Computed values

compound	space group	system	experiment	theory	formation energy per atom [eV/atom]
ordered ZnIn<sub>2</sub>Se<sub>3.75</sub>S<sub>0.25</sub>	R3m	-	-	DFT-r2SCAN	-0.7
CoTaTe<sub>4</sub>	Pmn2<sub>1</sub>	-	-	r²SCAN+rVV10	-0.3
hcp elemental cadmium	-	treated as non-magnetic	Cd (α): formation enthalpy -0.14 kcal/mol (298 K, relative to gamma Cd)	DFT-r2SCAN	0.0
ordered KTa<sub>0.5</sub>Nb<sub>0.5</sub>O<sub>2</sub>	Pmma	-	-	r²SCAN+rVV10	-2.4
TiIr<sub>2</sub>	Immm	treated as non-magnetic	-	DFT-r2SCAN	-0.6
ordered V<sub>2</sub>W<sub>1.5</sub>Mo<sub>0.5</sub>O<sub>11</sub>	P1	-	-	r²SCAN+rVV10	-2.4
La<sub>2</sub>CoO<sub>4</sub>	I4/mmm	-	-	DFT-r2SCAN	-2.9
CuGaGeSiP4	Pc	-	-	SCAN	-0.3
Tl<sub>2</sub>GaCl<sub>9</sub>	C222<sub>1</sub>	-	-	r²SCAN+rVV10	-1.1
BaIn<sub>2</sub>SiSe<sub>2</sub>S<sub>4</sub>	Fdd2	-	-	HSE06+D3	-1.0
cubic trirubidium antimonide	-	-	-	r²SCAN+rVV10	-0.5
Ca14Ti13O38H3(OH)	Pm	-	-	r²SCAN+U	-3.2
In2HfBr6	Fm-3m	-	-	DFT-r2SCAN	-1.2
Mg<sub>10</sub>Mn<sub>3</sub>O<sub>16</sub>	C2/m	-	-	r²SCANh	-2.7
BaZrO<sub>2</sub>Te	P4mm	-	-	DFT-r2SCAN	-2.8
MgSi<sub>4</sub>O<sub>9</sub>	P-1	-	-	DFT-HSE06	-2.9